r2SCAN molecular dynamics predicts that a PKA on the O sublattice of InGaZnO4 (IGZO) (layered Ga/Zn-ordered phase, b < a < c, coordinated to 1 Ga + 3 In, 182 atoms, T = 0 K, direction about 3° from [010] at 43° to the closest bond, passing 0.2 Å from the O atom 3.3 Å along the path, one run at 15.7 eV recoil) (remark: may be off, as a trajectory didn't conserve energy well) has a distance of the struck atom from its site (at 312.19 fs) of 3.67 Å.